{"compound": "Hf4FeIr3", "space_group": "I4/mmm", "system": "neutral Ir-on-Hf antisite, 32-atom cell, from the pure elements", "method": "PBEsol", "remark": "doubtful", "formation energy E_f [eV]": 1.78}
{"compound": "Ru2LaGeSi", "space_group": "I4mm", "system": "neutral lanthanum vacancy (V_La), 25-atom supercell, elemental reference states", "method": "r2SCAN+SOC", "remark": "doubtful: it includes the strain energy of another functional's geometry", "formation energy E_f [eV]": 5.03}
{"compound": "CoAgK2H6", "space_group": "P-3m1", "system": "neutral potassium interstitial (K_i), 30-atom supercell, elemental reference states", "method": "r2SCAN", "formation energy E_f [eV]": 1.36}
{"compound": "AuRbCsP", "space_group": "P2_1/m", "system": "neutral rubidium vacancy (V_Rb), 32-atom supercell, elemental reference states", "method": "r2SCAN+D4", "remark": "doubtful: it includes the strain energy of another functional's geometry", "formation energy E_f [eV]": 1.14}
{"compound": "Hf2MoGa5", "space_group": "I4/mmm", "system": "neutral Ga vacancy (next to 8 Ga and 4 Hf), 32-atom cell, from the pure elements", "method": "r2SCAN+SOC", "remark": "doubtful: it includes the strain energy of another functional's geometry", "formation energy E_f [eV]": 0.24}
{"compound": "CuK2RbCs2Sb2", "space_group": "R-3m", "system": "neutral cesium antisite on the potassium site (Cs_K), 32-atom supercell, elemental reference states", "method": "vdW-DF2", "remark": "doubtful: it includes the strain energy of another functional's geometry", "formation energy E_f [eV]": 0.35}
{"compound": "Al3In4As4Sb3", "space_group": "Cm", "system": "neutral aluminum antisite on the arsenic site (Al_As) (site 2 of 4), 42-atom supercell, elemental reference states", "method": "PET-OMat-S (machine-learned potential)", "formation energy E_f [eV]": 1.88}
{"compound": "AlCu2Pt4Ru", "space_group": "P4/mmm", "system": "neutral aluminum antisite on the ruthenium site (Al_Ru), 32-atom supercell, elemental reference states", "method": "r2SCAN", "formation energy E_f [eV]": -3.24}
{"compound": "K3AlO3", "space_group": "C2/m", "system": "neutral Al vacancy, 28-atom cell, from the pure elements", "method": "PBEsol+D3", "remark": "doubtful: it includes the strain energy of another functional's geometry", "formation energy E_f [eV]": 11.15}
{"compound": "Sc4GeSe3", "space_group": "I4/mmm", "system": "neutral selenium vacancy (V_Se) (site 2 of 2), 32-atom supercell, elemental reference states", "method": "r2SCAN+D3(BJ)", "formation energy E_f [eV]": 4.55}
{"compound": "Ga2ZnCuLa", "space_group": "I-4m2", "system": "neutral copper antisite on the gallium site (Cu_Ga), 25-atom supercell, elemental reference states", "method": "r2SCAN+SOC", "remark": "doubtful: it includes the strain energy of another functional's geometry", "formation energy E_f [eV]": 1.11}
{"compound": "ZnAg2La5", "space_group": "I4/mcm", "system": "neutral lanthanum antisite on the silver site (La_Ag), 32-atom supercell, elemental reference states", "method": "r2SCAN+SOC", "formation energy E_f [eV]": 0.71}
{"compound": "Au5Y", "space_group": "F-43m", "system": "neutral yttrium vacancy (V_Y), supercell of 24 atoms, under yttrium-rich conditions", "method": "PBEsol", "formation energy E_f [eV]": 3.88}
{"compound": "BaSbAsO6", "space_group": "P312", "system": "neutral interstitial hydrogen (H_i), 27-atom supercell, elemental reference states", "method": "PBEsol", "formation energy E_f [eV]": 0.93}
{"compound": "Ca2MgZn4Al3", "space_group": "P-4m2", "system": "neutral Zn vacancy (site 2 of 3), 30-atom cell, from the pure elements", "method": "HSE06", "remark": "doubtful: it includes the strain energy of another functional's geometry", "formation energy E_f [eV]": 0.79}
{"compound": "CrVTi4N6", "space_group": "C2/m", "system": "neutral chromium antisite on the titanium site (Cr_Ti) (site 2 of 2), 24-atom supercell, elemental reference states", "method": "PBEsol", "remark": "doubtful", "formation energy E_f [eV]": 2.77}
{"compound": "La2PtSi2", "space_group": "C2/m", "system": "neutral Pt vacancy, 30-atom cell, from the pure elements", "method": "r2SCAN+SOC", "remark": "doubtful: it includes the strain energy of another functional's geometry", "formation energy E_f [eV]": 2.95}
{"compound": "Al2La3I2", "space_group": "P-1", "system": "neutral aluminum vacancy (V_Al) (9-fold site), 28-atom supercell, elemental reference states", "method": "PBEsol", "formation energy E_f [eV]": 2.33}
{"compound": "Fe4TiMg", "space_group": "F-43m", "system": "neutral iron vacancy (V_Fe), 24-atom supercell, elemental reference states", "method": "PBEsol", "remark": "doubtful", "formation energy E_f [eV]": 2.40}
{"compound": "In2Pd3La", "space_group": "P6_3/mmc", "system": "neutral indium vacancy (V_In), 36-atom supercell, elemental reference states", "method": "PBEsol", "formation energy E_f [eV]": 2.07}
{"compound": "Zn3Hg2CdTe6", "space_group": "Cm", "system": "neutral mercury interstitial (Hg_i), 36-atom supercell, elemental reference states", "method": "r2SCAN", "formation energy E_f [eV]": 1.70}
{"compound": "AlIn4CuO8", "space_group": "F-43m", "system": "neutral indium vacancy (V_In), 28-atom supercell, elemental reference states", "method": "MACE-MPA-0 (machine-learned potential)", "formation energy E_f [eV]": 2.35}
{"compound": "BiSnBa2O6", "space_group": "Fm-3m", "system": "neutral tin vacancy (V_Sn), 40-atom supercell, elemental reference states", "method": "r2SCAN", "formation energy E_f [eV]": 5.28}
{"compound": "ordered Ga0.375Al0.625As", "space_group": "Pmm2", "system": "neutral gallium vacancy (V_Ga) (site 2 of 2), 64-atom supercell, elemental reference states", "method": "PBEsol", "remark": "doubtful", "formation energy E_f [eV]": 3.63}